{"compound": "Cs2PtAs2", "space_group": "Cmcm, no. 63", "method": "HSE06", "calculated lowest direct bandgap [eV]": 1.60}
{"compound": "GaN: GaN with 2 N added, in charge state +1, structure a12789", "method": "r2SCAN", "ΔE vs. initial structure [eV]": -0.31}